FeCo2Ni (space group C2/m) by PET-OMat-S (machine-learned potential) => Voigt–Reuss–Hill shear modulus 73.32 GPa, VRH Young's modulus 193.1 GPa, Poisson's ratio (Voigt–Reuss–Hill average) 0.317, longitudinal sound speed in the polycrystalline material 5.597 km s⁻¹, isotropic aggregate V_S 2.900 km s⁻¹, Debye temperature from elastic wave velocities 433.7 K
Ga6AlN3As4 (space group R3m) by PET-OMat-S (machine-learned potential) => Voigt–Reuss–Hill shear modulus 38.72 GPa, VRH Young's modulus 99.74 GPa, stiffness matrix element C11 121.1 GPa, stiffness matrix element C12 54.04 GPa, stiffness matrix element C13 45.27 GPa, stiffness matrix element C33 181.7 GPa
MoGeSi (space group I4mm) by SevenNet-0 (machine-learned potential) => Voigt–Reuss–Hill shear modulus 54.05 GPa, VRH Young's modulus 148.1 GPa, stiffness matrix element C11 240.9 GPa, stiffness matrix element C12 151.1 GPa, stiffness matrix element C13 149.3 GPa, stiffness matrix element C33 358.1 GPa
GeSnO3 (space group Pm-3m) by LDA => Voigt–Reuss–Hill shear modulus 79.93 GPa, VRH Young's modulus 209.4 GPa, stiffness matrix element C11 341.3 GPa, stiffness matrix element C12 105.0 GPa, stiffness matrix element C44 61.25 GPa
LuScGaAlO6 (space group Cm) by MACE-MPA-0 (machine-learned potential) => Voigt–Reuss–Hill shear modulus 68.46 GPa, VRH Young's modulus 172.9 GPa
rock-salt cadmium(II) oxide by LDA => Voigt–Reuss–Hill shear modulus 49.62 GPa, VRH Young's modulus 135.1 GPa, stiffness matrix element C11 236.3 GPa, stiffness matrix element C12 125.6 GPa, stiffness matrix element C44 46.11 GPa, Poisson's ratio (Voigt–Reuss–Hill average) 0.361
B2 RhIn by MACE-MPA-0 (machine-learned potential) => Voigt–Reuss–Hill shear modulus 46.77 GPa, VRH Young's modulus 126.5 GPa, stiffness matrix element C11 172.8 GPa, stiffness matrix element C12 127.1 GPa, stiffness matrix element C44 75.25 GPa, Poisson's ratio (Voigt–Reuss–Hill average) 0.352
HfTa4W2C7 (space group R3m) by PET-OMat-S (machine-learned potential) => Voigt–Reuss–Hill shear modulus 184.4 GPa, VRH Young's modulus 461.8 GPa, stiffness matrix element C11 536.8 GPa, stiffness matrix element C12 181.7 GPa, stiffness matrix element C13 209.6 GPa, stiffness matrix element C33 519.4 GPa
GaAs (gallium(III) arsenide) (space group P6_3mc), lattice parameters set to InAs values by GFN1-xTB (tight binding) => Voigt–Reuss–Hill shear modulus 22.94 GPa, VRH Young's modulus 53.02 GPa, stiffness matrix element C11 58.12 GPa, stiffness matrix element C12 12.04 GPa, stiffness matrix element C13 6.99 GPa, stiffness matrix element C33 62.57 GPa [expt.: unstrained GaAs (F-43m): Young's modulus = 118 GPa; unstrained GaAs (phase not stated): shear modulus = 46.6 GPa (isotropic average)]
Pt5S4 (space group P2_1/c) by PET-OMAD-S (machine-learned potential) => Voigt–Reuss–Hill shear modulus 59.05 GPa, VRH Young's modulus 158.2 GPa, Poisson's ratio (Voigt–Reuss–Hill average) 0.340, longitudinal sound speed in the polycrystalline material 4.431 km s⁻¹, isotropic aggregate V_S 2.183 km s⁻¹, Debye temperature from elastic wave velocities 287.0 K
TaMoO4 (space group P2_1/c) by MACE-MPA-0 (machine-learned potential) (remark: doubtful: it relaxed to a cell whose proportions differ from the given one's by over 8%) => Voigt–Reuss–Hill shear modulus 78.30 GPa, VRH Young's modulus 209.9 GPa, Poisson's ratio (Voigt–Reuss–Hill average) 0.340, longitudinal sound speed in the polycrystalline material 6.533 km s⁻¹, isotropic aggregate V_S 3.216 km s⁻¹, Debye temperature from elastic wave velocities 463.7 K
LuYNi4Si4 (space group C2/m) by SevenNet-l3i5 (machine-learned potential) => Voigt–Reuss–Hill shear modulus 58.12 GPa, VRH Young's modulus 153.1 GPa
TaW5CN5 (space group P3m1) by PET-OMAD-S (machine-learned potential) => Voigt–Reuss–Hill shear modulus 29.64 GPa, VRH Young's modulus 85.84 GPa, stiffness matrix element C11 366.3 GPa, stiffness matrix element C12 336.2 GPa, stiffness matrix element C13 182.4 GPa, stiffness matrix element C33 368.0 GPa
CdTe (cadmium telluride) (space group P6_3/mmc) by PET-MAD-S 1.6 (machine-learned potential) => Voigt–Reuss–Hill shear modulus 4.65 GPa, VRH Young's modulus 13.55 GPa, ΔE relative to the WZ phase 186.6 meV/atom, Poisson's ratio (Voigt–Reuss–Hill average) 0.455, longitudinal sound speed in the polycrystalline material 2.846 km s⁻¹, isotropic aggregate V_S 0.817 km s⁻¹ [expt.: CdTe (F-43m): shear modulus = 13.9 GPa (polycrystal), Young's modulus = 37.3 GPa, Poisson's ratio = 0.4; CdTe (zincblende, F-43m): longitudinal speed of sound = 3.35 km/s, transverse speed of sound = 1.7 km/s (300 K)]
ordered PbTe0.5S0.5 (space group P4/mmm) by PBE => Voigt–Reuss–Hill shear modulus 25.78 GPa, VRH Young's modulus 64.63 GPa, stiffness matrix element C11 77.60 GPa, stiffness matrix element C12 43.90 GPa, stiffness matrix element C13 9.82 GPa
YInN2 (space group C2/m), atomic ordering with C2/m symmetry by PET-OMat-S (machine-learned potential) => Voigt–Reuss–Hill shear modulus 89.30 GPa, VRH Young's modulus 222.7 GPa, largest normal-mode wavenumber at the simulation cell's Brillouin-zone center 578.2 cm^-1, E − E(Cm ordering) 14.81 meV/atom, Poisson's ratio (Voigt–Reuss–Hill average) 0.247, longitudinal sound speed in the polycrystalline material 6.212 km s⁻¹
half-Heusler ScNiSb (space group F-43m) by WC => Voigt–Reuss–Hill shear modulus 72.72 GPa, VRH Young's modulus 180.2 GPa, stiffness matrix element C11 217.2 GPa, stiffness matrix element C12 64.13 GPa, stiffness matrix element C44 70.28 GPa
HgZn2S2Se (space group Imm2) by Stillinger-Weber (force field) => Voigt–Reuss–Hill shear modulus 23.36 GPa, VRH Young's modulus 63.32 GPa
RuAl2 (space group I4/mmm) by r2SCAN => Voigt–Reuss–Hill shear modulus 136.9 GPa, VRH Young's modulus 329.4 GPa, stiffness matrix element C11 325.6 GPa, stiffness matrix element C12 116.2 GPa, stiffness matrix element C13 119.5 GPa, stiffness matrix element C33 301.5 GPa
GeSb (space group Fm-3m), on the lattice of SnSb by PET-OMat-S (machine-learned potential) => Voigt–Reuss–Hill shear modulus 13.95 GPa, VRH Young's modulus 35.06 GPa, stiffness matrix element C11 55.13 GPa, stiffness matrix element C12 8.41 GPa, stiffness matrix element C44 9.75 GPa, Poisson's ratio (Voigt–Reuss–Hill average) 0.256
c-silicon by spline MEAM (force field) => Voigt–Reuss–Hill shear modulus 45.95 GPa, VRH Young's modulus 119.0 GPa, stiffness matrix element C11 139.4 GPa, stiffness matrix element C12 75.67 GPa, stiffness matrix element C44 58.74 GPa, Poisson's ratio (Voigt–Reuss–Hill average) 0.295 [expt.: shear modulus = 63.7 GPa (diamond cubic, 300 K, square root of c44(c11-c12)/2 from single-crystal constants), Young's modulus = 165 GPa (single crystal, whisker), C11 = 166 GPa (cubic, single crystal, 298 K), C12 = 63.9 GPa (cubic, single crystal, 298 K), C44 = 79.6 GPa (cubic, single crystal, 298 K), Poisson's ratio = 0.22 (diamond, single crystal)]
S (sulphur) (space group P3_121) by MACE-MPA-0 (machine-learned potential) (remark: doubtful: it relaxed to a cell whose proportions differ from the given one's by over 8%) => Voigt–Reuss–Hill shear modulus 3.13 GPa, VRH Young's modulus 8.35 GPa, Poisson's ratio (Voigt–Reuss–Hill average) 0.333 [expt.: S (Fddd): Young's modulus = 19.5 GPa; S (amorphous, glassy): Poisson's ratio = 0.379 (273 K); S (orthorhombic, Fddd): shear modulus = 5.3 GPa (single crystal, 298 K, isotropic aggregate value)]
ReO3-type tungstic oxide by rev-vdW-DF2 => Voigt–Reuss–Hill shear modulus 131.0 GPa, VRH Young's modulus 332.5 GPa, total energy with respect to the P4/nmm structure 22.78 meV/atom, Poisson's ratio (Voigt–Reuss–Hill average) 0.269, longitudinal sound speed in the polycrystalline material 7.686 km s⁻¹
Sc3BSn (space group Pm-3m) by PET-OMAD-S (machine-learned potential) => Voigt–Reuss–Hill shear modulus 68.47 GPa, VRH Young's modulus 161.6 GPa, stiffness matrix element C11 198.2 GPa, stiffness matrix element C12 27.01 GPa, stiffness matrix element C44 58.96 GPa, Poisson's ratio (Voigt–Reuss–Hill average) 0.180